{"compound": "wurtzite gallium nitride", "space_group": "P63mc", "system": "Cu_Ga center, charge 0, spin 1, about Cs symmetry, nucleus: Cu with 4 N at 1.96 to 1.99 Å, part of the defect and with the most spin", "method": "r²SCAN on HSE06 geometries", "remark": "transition-metal guests' couplings missed their lab check; much of the isotropic part may be the PAW potential's error; the orbital term is left out, and may be large", "copper-63 isotropic hyperfine parameter [MHz]": -185}
{"compound": "low quartz (silica)", "system": "Cu_i-Al_Si, charge -1, spin 1/2, about C2 symmetry, nucleus: Cu with 2 O at 2.07 Å and 1 Si at 2.30 Å, part of the defect and with the most spin", "method": "DD-PBE0 on HSE06 geometries", "remark": "transition-metal guests' couplings missed their lab check; this charge is never the stable one; much of the isotropic part may be the PAW potential's error; the orbital term is left out, and may be large", "copper-63 isotropic hyperfine parameter [MHz]": 3049}
{"compound": "monoclinic hafnium oxide", "space_group": "P21/c", "system": "Cu_Hf center, charge -2, spin 1/2, about C1 symmetry, nucleus: Cu with 4 O at 1.91 to 2.11 Å, part of the defect and with the most spin", "method": "r²SCAN on HSE06 geometries", "remark": "transition-metal guests' couplings missed their lab check; much of the isotropic part may be the PAW potential's error; the orbital term is left out, and may be large", "copper-63 isotropic hyperfine parameter [MHz]": -301}
{"compound": "rutile titanium dioxide", "space_group": "P42/mnm", "system": "Cu_Ti center, charge 0, spin 3/2, about C1 symmetry, nucleus: Cu with 6 O at 1.96 to 1.99 Å, part of the defect and with the most spin", "method": "r²SCAN on HSE06 geometries", "remark": "transition-metal guests' couplings missed their lab check; a lower, rearranged state exists; much of the isotropic part may be the PAW potential's error; the orbital term is left out, and may be large", "copper-63 isotropic hyperfine parameter [MHz]": -171}
{"compound": "alpha-alumina", "space_group": "R-3c", "system": "Cu_i center, charge +3, spin 1, about S6 symmetry, nucleus: Cu with 6 O at 1.92 Å, part of the defect and with the most spin", "method": "r²SCAN on HSE06 geometries", "remark": "transition-metal guests' couplings missed their lab check; much of the isotropic part may be the PAW potential's error; the orbital term is left out, and may be large", "copper-63 isotropic hyperfine parameter [MHz]": -250}
{"compound": "HfZrO4", "space_group": "Pc", "system": "Cu on Hf's site, polar orthorhombic phase, Hf and Zr in alternate (001) planes, charge +2, spin 3/2, about C1 symmetry, nucleus: Cu with 4 O at 1.80 to 1.87 Å, part of the defect, 2.78 Å from the atom with the most spin", "method": "HSE06 hybrid DFT", "remark": "transition-metal guests' couplings missed their lab check; a lower, rearranged state exists", "copper-63 isotropic hyperfine parameter [MHz]": -5.22, "axial hyperfine parameter b of copper-63 (A∥ = a_iso + 2b) [MHz]": 1.24}
{"compound": "wurtzite zinc oxide", "space_group": "P63mc", "system": "Va_Zn-Cu_Zn, charge -2, spin 1/2, about Cs symmetry, nucleus: Cu with 4 O at 1.82 to 2.08 Å, part of the defect and with the most spin", "method": "PBEsol on HSE06 geometries", "remark": "transition-metal guests' couplings missed their lab check; much of the isotropic part may be the PAW potential's error; the orbital term is left out, and may be large", "copper-63 isotropic hyperfine parameter [MHz]": 92.1}